Simulation summary

rhombohedral germanium monotelluride, O atom occupying a Te lattice site (OTe) by DD-RSH-CAM → d_min(O–Ge), q = -3 1.88 angstrom, displacement of O from the lattice site in charge state -3 1.15 angstrom